(-111) face of β-ZrF4, ligand transfer F* + Ga(NMe2)3 → NMe2* + GaF(NMe2)2, which hands NMe2 to a top Zr atom (originally bonded to 6 F), 1.80 nm² cell; r2SCAN+rVV10; bond length of the newly formed N–Zr bond in the product state: 1.97 angstrom